First-principles data

Task: estimate the DFT (r2SCAN) result for the (101) surface of Hf4NiSi (P4/mcc) (6.0 Å film).
Answer: E_surf 2.12 J m-2

Task: estimate the HSE06+D3(BJ) result for a freestanding sheet of MoVS3Se (No. 8) (2-layer).
Answer: calculated energy band gap 0.00 eV

Task: estimate the DFT (PBEsol) result for the (100) facet of TaV2Co5 (No. 139) (5.4 Å thick layer).
Answer: net spin moment 0.26 Bohr magnetons per atom

Q: What does DFT (PBEsol) give for Co2Pt2Ni3 (No. 12)?
A: The average DOS within approximately ±0.4 eV of the Fermi level is 1.287 states/eV per atom, the spin polarization P close to the Fermi level is -64.09 % and the maximum local spin moment is 1.825 μ_B.